First-principles data

* Zn2GaPN4 (P21, #4): r2SCAN meta-GGA formation enthalpy -0.60 eV per atom
* TiSeS (Imma): r2SCAN meta-GGA formation enthalpy -1.38 eV per atom
* LiCuSc2Se4 (Pm): r²SCAN+rVV10 formation enthalpy -1.53 eV per atom
* Sr2CeRuO6 (P21/c): r2SCAN meta-GGA formation enthalpy -2.73 eV per atom
* Y2Ti3O7S2 (Cmc21): r2SCAN meta-GGA formation enthalpy -3.18 eV per atom
* NiCoRh4O8 (F-43m, #216): r2SCAN meta-GGA formation enthalpy -0.97 eV per atom
* KScZrO4 (P-421m, #113): r2SCAN meta-GGA formation enthalpy -3.27 eV per atom
* Ir6ZnGa2Al3 (Immm, #71): r2SCAN meta-GGA formation enthalpy -0.74 eV per atom